| Formula | Symmetry | System | Functional | Remark | ⁹¹Zr isotropic hyperfine coupling constant [MHz] |
|---|---|---|---|---|---|
| monoclinic ZrO₂ | P2₁/c | Sc-Nb pair (Sc_Zr–Nb_Zr), charge +1, spin 1/2, about C1 symmetry, nucleus: Zr with 7 O at 2.06 to 2.26 Å, 2.26 Å from the atom with the most spin | PBEsol on HSE06 geometries | a lower, rearranged state exists; the isotropic part is numerically unsure by about 3 MHz; the isotropic part lacks core polarization | 7.01 |
| HfZrO4 | Pc | Si on Hf's site next to W on Hf's site, polar orthorhombic phase, Hf and Zr in alternate (001) planes, charge +1, spin 1/2, about C1 symmetry, nucleus: Zr with 7 O at 2.05 to 2.26 Å, 3.38 Å from the atom with the most spin | r²SCAN on HSE06 geometries | hardly checked against measurements for such a metal; the isotropic part is numerically unsure by about 3 MHz; the isotropic part lacks core polarization; in a test radical the isotropic part was over 25% off the all-electron value | -17.2 |